## an O vacancy in amorphous InGaZnO4 of low density (4.75 g/cm³), mean over sites
DD-PBE0 + transition-state theory with r2SCAN prefactors results
remark: a learned potential made the glass; not checked against measurements; in r2SCAN it would probably ionise first at most sites; a larger cell would probably lower r2SCAN's barrier at most sites
log10 vacancy hopping rate [s⁻¹], lowest-E_a jump, charge 0, 100 °C: -8.9
log10 vacancy hopping rate [s⁻¹], lowest-E_a jump, charge 0, 250 °C: -2.4
log10 vacancy hopping rate [s⁻¹], lowest-E_a jump, charge 0, 400 °C: 1.1

## H interstitial in an amorphous In-Ga mixed oxide (In:Ga = 1:2 by moles of metal), average over sites
HISS + transition-state theory with r2SCAN prefactors results
remark: a learned potential made the glass; not checked against measurements; leaves out hops that are too fast for the theory, which lowers the mean
base-10 logarithm of the transition-state-theory rate (per second) of the lowest-barrier proton migration step to another O, q = +1, 250 °C: 5.4
base-10 logarithm of the transition-state-theory rate (per second) of the lowest-barrier proton migration step to another O, q = +1, 400 °C: 7.0

## Cl_O defect in a-In-Ga-Zn-O with a cation ratio of In:Ga:Zn = 10:1:1, average over sites
HSE06 + transition-state theory with r2SCAN prefactors results
remark: a learned potential made the glass; not checked against measurements; a lower hop is often missed; one hop doesn't show how mobile it is
log10 of the lowest-barrier Cl jump rate, s⁻¹, charge state +1, T = 100 °C: -8.8
log10 of the lowest-barrier Cl jump rate, s⁻¹, charge state +1, T = 250 °C: -2.5
log10 of the lowest-barrier Cl jump rate, s⁻¹, charge state +1, T = 400 °C: 1.0

## interstitial N₂ molecule in amorphous In-Ga-Zn oxide (In:Ga:Zn = 4:1:1), averaged over sites lining the voids
HSE06 + transition-state theory with r2SCAN prefactors results
remark: a learned potential made the glass; not checked against measurements; a lower hop is often missed; one hop doesn't show how mobile it is
log10 of the per-second rate of N₂ relocation over the lowest barrier, 0 charge state, 100 °C: -13.5
log10 of the per-second rate of N₂ relocation over the lowest barrier, 0 charge state, 250 °C: -6.1
log10 of the per-second rate of N₂ relocation over the lowest barrier, 0 charge state, 400 °C: -1.9